Simulation summary

PBEsol+U, on the structure from r2SCAN, of the electrons alone, at long wavelengths run on MnInAlS4 (No. 62) finished: refractive index n = 2.717, Δn = 0.022
HSEsol, of the electrons alone, at long wavelengths run on pyrochlore LHO (No. 227) finished: refractive index n = 2.027, Δn = 0.000